Calculated properties

With DFT-LDA, we obtain for Ni2Si (Pmmn) a near-Fermi-level density of states (DOS, window half-width ≈ 0.2 eV) of 0.414 states/eV per atom.

With HISS, we obtain for fergusonite lutetium orthotantalate (No. 15) a theoretical lowest direct band-gap energy E_dir of 6.718 eV.